Computed values

## CaLaCrVO6 (space group Pc)
HSE06 results
calculated band gap: 2.76 eV

## Sc₃Ru₂Ge₃ (space group Cmcm)
r2SCAN results
calculated band gap: 0.00 eV

## Y2ScN3 (space group P-3m1)
DD-RSH-CAM with spin-orbit coupling results
calculated band gap: 0.98 eV

## Sr₂Ge₃O₈ (space group C2/m)
an optimally tuned hybrid with spin-orbit coupling results
calculated band gap: 5.75 eV

## Ca₂SnO₄ (space group Pbam)
DD-RSH-CAM with spin-orbit coupling results
calculated band gap: 5.90 eV
expt.: band gap = 5.05 eV

## SiAs₄Te₇ (space group P-3m1)
r²SCAN+D4 results
calculated band gap: 0.20 eV

## Ca₃Al₂O₆ (space group R-3)
HSE06 results
calculated band gap: 5.23 eV

## Ba2As2O7 (space group P-1)
HSE06 results
calculated band gap: 5.59 eV